Calculated properties

When B incorporated on the C sublattice (B_C) in CGe5Si2 in Cmm2, no. 35 (1 in every 4 substituted) is calculated with HSE06 (remark: doubtful: it includes the strain energy of another functional's geometry), the substitution energy is -1.22 eV.
When Mg incorporated on the Al sublattice (Mg_Al) (next to 2 P and 2 Sb) in Al3AsPSb in C2221, no. 20 (1 in every 12 substituted) is calculated with r2SCAN, the substitution energy is 0.80 eV.